When monoclinic LiFeBr2I2 (space group C2, monoclinic) (-1.5% (001) biaxial strain) is calculated with r2SCAN meta-GGA (remark: doubtful), the hole conductivity effective mass (directional harmonic mean) is 1.701 m0.

When triclinic gallium chloride (space group P-1, triclinic) (under an applied pressure of 2 GPa) is calculated with DSH, the calculated smallest valence-to-conduction band gap at the same k-point is 6.755 eV and the median optical transition energy is 12.53 eV.

When Ag5Al2 (space group C2/c) is calculated with PET-OMAD-S (machine-learned potential), the cell volume per atom is 16.2 Å³ per atom.

We ran DFT-LDA on BiGa2FeO6 (space group R3) (on the lattice of BiIn2FeO6) and found that its maximum local spin moment is 3.841 μB.

When rhombohedral CaMnCl6 (space group R-3, rhombohedral) is calculated with HSE06 hybrid DFT, the Hill-averaged shear modulus GH is 12.85 GPa, the Hill-averaged Young's modulus is 32.11 GPa, the stiffness matrix element C11 is 35.17 GPa, the stiffness matrix element C12 is 7.32 GPa, the stiffness matrix element C13 is 16.90 GPa and the stiffness matrix element C33 is 45.82 GPa.

We ran DFT-LDA on Sc4LiCu2Zn (space group R-3m) and found that its density of electronic states g(E) within roughly 0.2 eV on either side of the Fermi level is 1.004 states/eV per atom.

We ran HSE06+D3(BJ) on trigonal Sr2Al2Te5 (space group P-3m1, trigonal) (in the Ca2Al2Te5 lattice) and found that its calculated smallest valence-to-conduction band gap at the same k-point is 1.058 eV.

We ran DFT (PBEsol) on monoclinic TiNiAl6 (space group C2/m, monoclinic) (C2/m-ordered, unlike-pair fraction 50%) and found that its density of electronic states g(E) within roughly 0.4 eV on either side of the Fermi level is 0.445 states/eV per atom.

When tetragonal Na2CaBr4 (space group I4/mmm, tetragonal) is calculated with HSE06 hybrid DFT, the calculated band gap Eg is 4.31 eV.

We ran DFT-LDA on gray arsenic (+2% [1-100] uniaxial strain, lateral dimensions fixed) and found that its elastic strain energy is 3.541 meV per atom and its uniaxial stress (+ tensile, − compressive) is 3.014 GPa.

When scheelite gadolinium(III) arsenate is calculated with r2SCAN meta-GGA, the ΔHf is -2.57 eV per atom.

When trigonal VTi4S6Se4 (space group P3m1, trigonal) is calculated with rVV10, the density of electronic states g(E) within roughly 0.4 eV on either side of the Fermi level is 0.427 states/eV per atom, the spin polarization ratio near the Fermi energy is 24.68 % and the maximum local spin moment is 1.071 μB.

We ran PBEsol+SOC on trigonal Mn2GeI6 (space group P-31m, trigonal) and found that its maximum local spin moment is 4.332 μB and its magnitude of the largest atomic orbital magnetic moment is 0.027 μB.

When rhombohedral ScBi2FeO6 (space group R-3, rhombohedral) is calculated with r2SCAN meta-GGA, the calculated band gap Eg is 1.50 eV.

When hexagonal Na3Ca3Sb2Bi (space group P-62m, hexagonal) is calculated with SCAN+rVV10, the cell volume per atom is 29.0 Å³ per atom.

When NbWCN (space group P3m1) is calculated with DFT (PBEsol), the cell volume per atom is 10.6 Å³ per atom.